Calculated properties

## an O vacancy with added 2 H near the interface of orthorhombic Hf0.5Zr0.5O2(100) on amorphous SiO2, 1.8 Å into the orthorhombic Hf0.5Zr0.5O2 from interface 1
DFT (r2SCAN) results
remark: one site in one model; the defect moves or rebonds away from this site; the passivant doesn't stay bonded at the defect; not checked against measurements
binding energy (positive if bound) relative to 2 separate atoms of interstitial H 6.2 Å into the orthorhombic Hf0.5Zr0.5O2 (Fermi level at the VBM of orthorhombic Hf0.5Zr0.5O2): 0.26 eV
binding energy (positive if bound) relative to 2 separate atoms of interstitial H 6.2 Å into the orthorhombic Hf0.5Zr0.5O2 (Fermi level at mid-gap of orthorhombic Hf0.5Zr0.5O2): 0.26 eV